DFT results

compound & system & functional & remark & result \\
\hline
the reaction CH3CCHC(CH3)O* → CH3CCHCCH3* + O* on Al-terminated Ni2Al3(10-11) & - & harmonic transition-state theory on r²SCAN+rVV10//rev-vdW-DF2 & the same calculation in rev-vdW-DF2 missed its lab check on barriers & decadic logarithm of the forward rate coefficient in s⁻¹ at 200 °C 9.3; decadic logarithm of the forward rate coefficient in s⁻¹ at 300 °C 10.0; decadic logarithm of the forward rate coefficient in s⁻¹ at 400 °C 10.5; log10 of the reverse rate constant in s⁻¹ at 300 °C, per site at unit coverages -4.5 \\
CH3CH(CH2)CH3 ligand loss, Al(CH3CH(CH2)CH3)2(C5H4Et)(ads) → Al(CH3CH(CH2)CH3)(C5H4Et)(ads) + CH3CH(CH2)CH3(ads), on the Al-terminated NiAl(100) surface & - & harmonic transition-state theory on optB88-vdW//rev-vdW-DF2 & the same calculation in rev-vdW-DF2 missed its lab check on barriers; a bond is so stretched that an adsorbate may be little more than its pieces; an adsorbate's ring lies on the surface, and has nearly left its metal; no saddle was found on the path & decadic logarithm of the forward rate coefficient in s⁻¹ at 200 °C 12.6; decadic logarithm of the forward rate coefficient in s⁻¹ at 300 °C 12.8; decadic logarithm of the forward rate coefficient in s⁻¹ at 400 °C 12.9 \\
the reaction cyclo[C(CH2CH3)(Si)CHCHCHCH]* → (EtCp)* + Si* on Co/Si-terminated CoSi2(110) & - & harmonic transition-state theory on rev-vdW-DF2 & this method missed its lab check on barriers & decadic logarithm of the forward rate coefficient in s⁻¹ at 200 °C 6.4; decadic logarithm of the forward rate coefficient in s⁻¹ at 300 °C 7.5; decadic logarithm of the forward rate coefficient in s⁻¹ at 400 °C 8.3; log10 of the reverse rate constant in s⁻¹ at 300 °C, per site at unit coverages 7.5 \\
CH3NC(CH)N* dissociating to CH3NCCH* + N* on Al/Cu-terminated θ-CuAl2(101) & - & harmonic transition-state theory on RPBE//rev-vdW-DF2 & the surface itself rearranges & decadic logarithm of the forward rate coefficient in s⁻¹ at 200 °C 2.2; decadic logarithm of the forward rate coefficient in s⁻¹ at 300 °C 4.3; decadic logarithm of the forward rate coefficient in s⁻¹ at 400 °C 5.8; log10 of the reverse rate constant in s⁻¹ at 300 °C, per site at unit coverages 10.5 \\
TaI5(a) → TaI4(a) + I(a) on Si-terminated TaSi2(10-12) predosed to a coverage of 13.8 H atoms/nm² & surface cell area 1.53 nm² & harmonic transition-state theory on optB88-vdW//rev-vdW-DF2 & the same calculation in rev-vdW-DF2 missed its lab check on clean surfaces' barriers; the surface itself rearranges; the layer rearranges into a higher form than its reference, and a lower one may exist; may be too fast, as any rise to the separated fragments isn't counted & decadic logarithm of the forward rate coefficient in s⁻¹ at 200 °C -1.0; decadic logarithm of the forward rate coefficient in s⁻¹ at 300 °C 1.2; decadic logarithm of the forward rate coefficient in s⁻¹ at 400 °C 2.8; log10 of the reactive uptake coefficient at 300 °C, excluding site blocking by the layer -4.3 \\
surface reaction SiCl4(ad) → SiCl3(ad) + Cl(ad) on the Si termination of C54-TiSi2(111) in the presence of 13.2 preadsorbed F atoms per nm² & surface cell area 1.36 nm² & harmonic transition-state theory on optB88-vdW//rev-vdW-DF2 & the same calculation in rev-vdW-DF2 missed its lab check on clean surfaces' barriers; the surface itself rearranges; the layer rearranges into a lower form than its reference; the layer has a lower arrangement that the search missed; the barrier may be too high, as the path starts above the reactants' lowest state; counts from the reactant's rearranged layer; the top may be too high, as its layer is in a higher form than the reactant's; the search may have missed a lower arrangement of the layer; may include a further rebuilding of the surface; the layer is metastable; may be too fast, as any rise to the separated fragments isn't counted & decadic logarithm of the forward rate coefficient in s⁻¹ at 200 °C -18.3; decadic logarithm of the forward rate coefficient in s⁻¹ at 300 °C -13.0; decadic logarithm of the forward rate coefficient in s⁻¹ at 400 °C -9.3 \\
reaction SiH3Cl* → SiH3* + Cl* on Si-terminated tetragonal MoSi2(112) precovered with 2.4 (CH3)3CN per nm² & surface cell area 1.65 nm² & harmonic transition-state theory on RPBE//rev-vdW-DF2 & the barrier may be too low, as DFT didn't follow the whole path; the reactant is unbound in this method, so this means little & decadic logarithm of the forward rate coefficient in s⁻¹ at 200 °C -4.2; decadic logarithm of the forward rate coefficient in s⁻¹ at 300 °C -1.2; decadic logarithm of the forward rate coefficient in s⁻¹ at 400 °C 0.9 \\
reaction MoCp(CO)2(NO)* + O* → Mo(cyclo[CCHCHCHCH])(CO)2(NO)* + OH* on Mo(321) precovered with 10.8 O per nm² & surface cell area 1.67 nm² & harmonic transition-state theory on optB88-vdW//rev-vdW-DF2 & the same calculation in rev-vdW-DF2 missed its lab check on clean surfaces' barriers; may be too fast, as any rise to the separated fragments isn't counted & 200 °C forward rate constant per site at unit coverages, log10(k/s⁻¹) -15.7; 300 °C forward rate constant per site at unit coverages, log10(k/s⁻¹) -10.7; 400 °C forward rate constant per site at unit coverages, log10(k/s⁻¹) -7.2 \\